Computed values

We ran HSE06 (relaxed in HSE06) on fluorine substituting for oxygen in amorphous indium gallium zinc oxide (In:Ga:Zn = 2:1:1) (at an O site originally bonded to Ga at 1.87 Å, In at 2.10 Å, In at 2.25 Å) (remark: a learned potential made the glass; not checked against measurements; one site in one model) and found that its Fermi level, counted upwards from the conduction band minimum, at which the ion takes two electrons and parts into a neutral O vacancy and a distant ion (charge +1) is 0.78 eV.